{"formula": "trigonal ScAg2Sn", "sg": "P3m1, No. 156", "xc": "r²SCAN", "E_form [eV atom⁻¹]": -0.29}
{"formula": "orthorhombic Pt2GaB2", "sg": "Pmmn, No. 59", "xc": "r²SCAN", "magnetization M [μB/atom]": 0.00}
{"formula": "rhombohedral Cs4MnCl6", "sg": "R-3c, No. 167", "case": "(10-10) surface", "xc": "r2SCAN+U+rVV10", "E_surf [J m⁻²]": 0.30}
{"formula": "cubic NaBaMnRuO6", "sg": "F-43m, No. 216", "case": "(110) surface", "xc": "r²SCAN", "E_surf [J m⁻²]": 0.86}
{"formula": "rhombohedral KSr7Ta2V6O24", "sg": "R-3m, No. 166", "case": "double counting: following, bands: r2scan, kelvin: 600", "xc": "r2SCAN+DMFT at 600 K", "share of the density of states projected onto magnetic ions at the poorer gap edge in dynamical mean-field theory (0 if there is no gap or a wide band sets it) [%]": 0.00}
{"formula": "cubic Ca2MnAl3", "sg": "P4332, No. 212", "case": "(111) surface", "xc": "r²SCAN", "E_surf [J m⁻²]": 1.02}
{"formula": "monoclinic Bi2RuO6", "sg": "Cm, No. 8", "xc": "r2SCAN+rVV10", "density ρ [g/cm³]": 8.88, "crystal binding energy relative to isolated atoms [eV atom⁻¹]": 4.44}
{"formula": "rhombohedral Cr3SbO6", "sg": "R-3, No. 148", "xc": "r2SCAN+U+rVV10", "density ρ [g/cm³]": 5.14}
{"formula": "Zn3SnO5", "sg": "P63/mmc", "xc": "r2SCAN+rVV10", "magnetization M [μB/atom]": 0.00}
{"formula": "monoclinic CoPd5Si2", "sg": "P21/m, No. 11", "case": "(11-1) surface", "xc": "r²SCAN", "work function [eV]": 4.63}
{"formula": "hexagonal GaTi4N3", "sg": "P63/mmc, No. 194", "xc": "PBEsol+DMFT at 600 K with a fixed double counting", "share of the density of states projected onto magnetic ions at the poorer gap edge in dynamical mean-field theory (0 if there is no gap or a wide band sets it) [%]": 0.00}
{"formula": "tetragonal MnBe3", "sg": "I4/mmm, No. 139", "xc": "r2SCAN, under hydrostatic pressure", "bulk modulus K under hydrostatic loading [GPa]": 166}
{"formula": "orthorhombic Y2Cu2O5", "sg": "Pmmn, No. 59", "xc": "r2SCAN+U", "maximum local magnetic moment [Bohr magnetons]": 0.61, "μ_0M_s [T]": 0.00, "lowest energy among non-FM spin configurations, referenced to FM [meV per magnetic atom]": -62}
{"formula": "tetragonal silver selenide", "sg": "P4/nmm, No. 129", "xc": "HSE", "calculated minimum direct band gap [eV]": 2.63, "density ρ [g/cm³]": 6.14, "formation energy with respect to competing phases [meV/atom]": -47, "measured": "Ag2Se (P212121): band gap 0.08 eV (293 K), density 8 g/cm³"}
{"formula": "monoclinic CuCo3O4", "sg": "C2/m, No. 12", "xc": "r2SCAN+U", "volume [Å³/atom]": 9.7}
{"formula": "tetragonal TiTa2Fe4IrSn3", "sg": "I-4m2, No. 119", "xc": "r²SCAN", "volume [Å³/atom]": 16.0}